DFT results

potassium molybdenum sulfide (KMo3S3) [P63/m, No. 176]
functional: r2SCAN+rVV10
calculated band gap: 0.00 eV